Compound & System & Theory & Remark & Result \\
\hline
methylated amorphous SiO2 (a model of SiOCH), with 2.8 Si-CH3 and 1.4 OH per nm² & MoOCl4 adsorbed, 1.45 nm² cell, gas at 10 Pa & transition-state theory on ωB97M-V//r2SCAN+rVV10 & not checked against measurements; one patch of a glass that a learned potential made; the slab may have a lower form & log10 of the equilibrium fractional coverage of the molecular (non-dissociated) precursor state at 250 °C, ignoring its reactions -6.1 \\
Mo(110), with half a layer of O in threefold hollows (2×1) & RuO4 adsorbed, 1.12 nm² cell, gas at 10 Pa & transition-state theory on optB88-vdW//r2SCAN+rVV10 & not checked against measurements; includes a rearrangement of the surface; the adsorbed molecule has a nearly broken bond & log10 of the equilibrium fractional coverage of the molecular (non-dissociated) precursor state at 250 °C, ignoring its reactions 0.0 \\
clean TiN (100) facet & tricarbonyl(cycloheptatriene)molybdenum adsorbed on a full inhibitor layer of butylphosphonic acid (bound by BuPO3H2 → PC4H10O3* + ½ H2; 5.6 per nm²), less one molecule per cell,, 1.78 nm² supercell, gas pressure 10 Pa & transition-state theory on r2SCAN+rVV10 & not checked against measurements; its electronic state is in doubt; with estimated vibrations & log10 of the equilibrium fractional coverage of the molecular (non-dissociated) precursor state at 250 °C, ignoring its reactions -9.4 \\
bare W(110) slab & (cyclopentadienyl)trimethoxohafnium adsorbed on a full inhibitor layer of butanethiol (bound by BuSH → C4H9* + S* + ½ H2; 2.7 per nm²), less one molecule per cell,, 1.48 nm² supercell, gas pressure 10 Pa & transition-state theory on optB88-vdW//r2SCAN+rVV10 & not checked against measurements; with estimated vibrations & log10 of the equilibrium fractional coverage of the molecular (non-dissociated) precursor state at 250 °C, ignoring its reactions -4.2 \\
a-Si$_{3}$N$_{4}$ with 4.3 NH$_{2}$/nm² and 4.3 NH/nm² & (benzene)(1,3-cyclohexadiene)ruthenium adsorbed on a full inhibitor layer of acetylacetone (enol) (bound by Hacac + NH2* → C5H7O2* + NH3; 3.4 per nm²), 1.16 nm² supercell, gas pressure 10 Pa & transition-state theory on optB88-vdW//r2SCAN+rVV10 & not checked against measurements; one patch of a glass that a learned potential made; the slab has a lower form; with estimated vibrations & log10 of the equilibrium fractional coverage of the molecular (non-dissociated) precursor state at 250 °C, ignoring its reactions -7.5 \\
bare Ru(0001) slab & HfCl4 adsorbed on a full inhibitor layer of trimethoxy(propyl)silane (bound by Si(nPr)(OMe)3 → SiC6H15O3* + ½ H2; 1.9 per nm²), 1.57 nm² supercell, gas pressure 10 Pa & transition-state theory on rev-vdW-DF2//r2SCAN+rVV10 & not checked against measurements; with estimated vibrations & log10 of the equilibrium fractional coverage of the molecular (non-dissociated) precursor state at 250 °C, ignoring its reactions -6.6 \\
hydroxylated ($\bar{1}$11) surface of monoclinic ZrO$_{2}$, with 4.5 bridging OH groups per nm² & tricarbonyl(trimethylenemethane)ruthenium adsorbed on a full inhibitor layer of bis(dimethylamino)dimethylsilane (bound by SiMe2(NMe2)2 + H* → SiC4H12N* + C2H7N; 2.3 per nm²), 1.33 nm² supercell, gas pressure 10 Pa & transition-state theory on r2SCAN+rVV10 & not checked against measurements; the reference layer relaxed to a lower form; with estimated vibrations & log10 of the equilibrium fractional coverage of the molecular (non-dissociated) precursor state at 250 °C, ignoring its reactions -10.7 \\
amorphous HfO$_{2}$ with 6.7 OH/nm² & (cyclopentadienyl)tris(dimethylamido)hafnium adsorbed on a full inhibitor layer of butyl(dimethylamino)dimethylsilane (bound by SiMe2(nBu)(NMe2) + H* → SiC6H15* + C2H7N; 2.5 per nm²), 1.19 nm² supercell, gas pressure 10 Pa & transition-state theory on rev-vdW-DF2//r2SCAN+rVV10 & not checked against measurements; one patch of a glass that a learned potential made; with estimated vibrations & log10 of the equilibrium fractional coverage of the molecular (non-dissociated) precursor state at 250 °C, ignoring its reactions -9.4 \\
cobalt (0001) with 100% of its fcc hollows filled by adsorbed H & HfCl4 adsorbed, 0.84 nm² supercell, gas pressure 10 Pa & transition-state theory on r2SCAN+rVV10 & not checked against measurements; another reaction may be faster & log10 of the equilibrium fractional coverage of the molecular (non-dissociated) precursor state at 250 °C, ignoring its reactions -8.4 \\
amorphous Al$_{2}$O$_{3}$ with 7.2 OH/nm² & tetrakis(dimethylamido)hafnium adsorbed on a full inhibitor layer of ethanol (bound by EtOH + OH* → C2H5O* + H2O; 5.4 per nm²), 1.11 nm² supercell, gas pressure 10 Pa & transition-state theory on rev-vdW-DF2//r2SCAN+rVV10 & not checked against measurements; one patch of a glass that a learned potential made; the slab has a lower form; with estimated vibrations & log10 of the equilibrium fractional coverage of the molecular (non-dissociated) precursor state at 250 °C, ignoring its reactions -9.5 \\
bare Cu(111) slab & isopropoxodimethylaluminium adsorbed on a full inhibitor layer of acetylacetone (enol) (bound by Hacac → C5H7O2* + ½ H2; 2.7 per nm²), less one molecule per cell,, 1.48 nm² supercell, gas pressure 10 Pa & transition-state theory on r2SCAN+rVV10 & not checked against measurements; with estimated vibrations & log10 of the equilibrium fractional coverage of the molecular (non-dissociated) precursor state at 250 °C, ignoring its reactions 0.0 \\
bare Pt(111) slab & HfCl4 adsorbed on a full inhibitor layer of (dimethylamino)trimethylsilane (bound by SiMe3(NMe2) → SiC5H14N* + ½ H2; 1.8 per nm²), less one molecule per cell,, 1.67 nm² supercell, gas pressure 10 Pa & transition-state theory on optB88-vdW//r2SCAN+rVV10 & not checked against measurements; with estimated vibrations & log10 of the equilibrium fractional coverage of the molecular (non-dissociated) precursor state at 250 °C, ignoring its reactions 0.0 \\
model native oxide of Mo: a-MoO$_{3}$, 4.1 OH nm⁻² & tricarbonyl(1,3-cyclohexadiene)ruthenium adsorbed, 1.46 nm² supercell, gas pressure 10 Pa & transition-state theory on HSE06-D3(BJ)//r2SCAN+rVV10 & not checked against measurements; an electron probably moves on adsorption; one patch of a glass that a learned potential made & log10 of the equilibrium fractional coverage of the molecular (non-dissociated) precursor state at 250 °C, ignoring its reactions -6.5 \\
Si(100)-(2×1), with one H on each dimer atom & MoCl5 adsorbed on a full inhibitor layer of butylphosphonic acid (bound by BuPO3H2 + H* → PC4H10O3* + H2; 5.1 per nm²), less one molecule per cell,, 1.18 nm² cell, gas at 10 Pa & transition-state theory on r2SCAN+rVV10 & not checked against measurements; with estimated vibrations & log10 of the equilibrium fractional coverage of the molecular (non-dissociated) precursor state at 400 °C, ignoring its reactions -8.5 \\